[r²SCAN] O vacancy plus H close to the interface between SiO2 and a polar face of GaN, SiO2/GaN interface #1 (Ga-polar, (0001)), 2.5 Å on the amorphous SiO2 side (remark: one site in one model; the passivant doesn't stay bonded at the defect; the defect moves or rebonds away from this site; the same calculation in HSE06 missed its lab check): thermodynamic charge-state transition energy (+3/+1) from the valence band top of GaN = 0.91 eV
[HSE06] C on N's site with added H near the interface of Al2O3 on GaN(0001), 4.1 Å into the GaN from interface 1, the Ga face, (0001), of GaN against Al2O3 (remark: one site in one model; one charge is only metastable; this method missed its lab check): thermodynamic charge-state transition energy (+1/0) from the valence band top of GaN = -0.08 eV